Computed values

Formula  Symmetry  System  Functional  Theoretical bandgap [eV]
PtCuAl  Ima2  (010) surface, 13.1 Å film  PBE  0.00
anti-CdI2-type dititanium oxide  -  (10$\bar{1}$0) slab, d$_{slab}$ = 12.8 Å  PBE  0.00